Compound	System	Theory	Remark	net spin magnetization summed over all H sites [electrons]	net spin magnetization summed over all Hf sites [electrons]	net spin magnetization summed over all O sites [electrons]	net spin magnetization summed over all P sites [electrons]	net spin magnetization summed over all Si sites [electrons]
hafnon (hafnium orthosilicate)	interstitial H next to P at the Si position, spin-1/2 center with charge -1 and roughly C1 symmetry	r²SCAN on HSE06 geometries	this charge is never the stable one	0.08	0.08	0.37	0.44	0.03